DFT results

AbA–BcB–AbA–CaC–BcB–CaC-stacked 6-layer WSe₂ slab, stacking written from the bottom layer up, anion sites capitalized by optB86b-vdW (remark: not checked against measurements; sensitive to the choice of valence shells) => interlayer binding energy E_b per interface 24.85 meV Å⁻²
a bilayer of PtSSe (S-Pt-Se from the bottom) sliding from AbC AcB to AbC BaC stacking, sites lettered from the bottom, anions in capitals by LDA (remark: not checked against measurements; the LDA lacks long-range dispersion) => layer–layer binding energy per unit area, AbC BaC stacked 16.90 meV Å⁻²
bilayer of ZrSSe (S-Zr-Se from the bottom) on GaSe sliding from AbbA BcA to AbbA CaB stacking, stacking order: bottom → top, anions: uppercase, in-plane lattices: strained to match by r2SCAN+rVV10 (remark: not checked against measurements) => interlayer binding energy (in AbbA BcA stacking) 15.99 meV/Å², barrier to slide out of AbbA BcA stacking 20.07 meV per unit cell, sliding barrier per area (out of AbbA BcA stacking) 1.655 meV/Å², sliding barrier out of AbbA CaB stacking 6.80 meV per unit cell
bilayer of H-WSeTe (Te-W-Se from the bottom) on H-WSeTe (Se-W-Te from the bottom) sliding from AbA BaB to AbA CbC stacking, stacking written from the bottom layer up, anion sites capitalized by LDA (remark: not checked against measurements; the LDA lacks long-range dispersion) => layer-layer binding energy in the AbA BaB registry 15.40 meV Å⁻²
monolayer MoSe2 on a polar monolayer of α-In2Se3-type Ga2Se3, 2×2 on √3×√3 cells, rotated by 30°, the polar layer strained to fit, the polar layer's dipole away from MoSe2, which lies on its sixfold side by optB86b-vdW (remark: not checked against measurements; sensitive to the choice of valence shells) => interlayer binding energy 19.32 meV Å⁻², van der Waals gap (distance between facing atomic planes) 3.400 Å
a bilayer of ZrSSe (S-Zr-Se from the bottom) on ZrSSe (Se-Zr-S from the bottom) sliding from AcB CaB to AcB AbC stacking, sites lettered from the bottom, anions in capitals by LDA (remark: not checked against measurements; the LDA lacks long-range dispersion) => interlayer binding energy 10.55 meV Å⁻²
InSe 3-layer slab, AbbA/BccB/AbbA stacking, stacking written from the bottom layer up, anion sites capitalized by optB86b-vdW (remark: not checked against measurements; sensitive to the choice of valence shells) => interlayer binding energy E_b per interface 18.85 meV Å⁻²
monolayer GaSe-type AlSe on a polar monolayer of CuInP2Se6, √3×√3 on 1×1 cells, rotated by 30°, the polar layer strained to fit, the polar layer's dipole away from GaSe-type AlSe, which lies on its side without the Cu by r2SCAN+rVV10 (remark: not checked against measurements) => interlayer binding energy 14.78 meV Å⁻², van der Waals gap (distance between facing atomic planes) 3.350 Å, electrostatic potential step ΔV (upper minus lower vacuum) -0.329 V, electron transfer from the polar layer to GaSe-type AlSe -0.88 ×10¹² cm⁻²
single-layer HfSe₂ stacked on polar single-layer In₂Te₃ with the α-In₂Se₃ structure, (2×2)/(√3×√3)R30° supercell, polar layer strained to match, polarization pointing toward HfSe₂ on its tetrahedral side by r2SCAN+rVV10 (remark: not checked against measurements; rough, as the gap is nearly or fully closed) => interlayer binding energy 12.71 meV Å⁻², van der Waals gap (distance between facing atomic planes) 3.540 Å, electrostatic potential step ΔV (upper minus lower vacuum) 0.798 V, transferred electron density Δn from the polar layer to HfSe₂ 4.72 ×10¹² cm⁻²
6-layer stack of BN in Ab Bc Ab Ca Ab Bc stacking, stacking written from the bottom layer up, anion sites capitalized by optB86b-vdW (remark: not checked against measurements; this method probably binds layers somewhat too strongly) => interlayer binding energy E_b per interface 25.66 meV Å⁻²